Calculated properties

[PBE+SOC] rock-salt sodium bromide in Fm-3m, no. 225, +1.5% (111) biaxial strain, out-of-plane dimension fixed: E_strain = 1.947 meV/atom, average in-plane normal stress (+ tensile, − compressive) = 0.693 GPa
[LDA] TiBiFe2O6 in R3, no. 146: mean density of states in a window of roughly ±0.2 eV centred on EF = 0.817 states/eV per atom, spin polarization around the Fermi energy = 12.11 %, maximum atom-resolved spin moment = 3.403 Bohr magnetons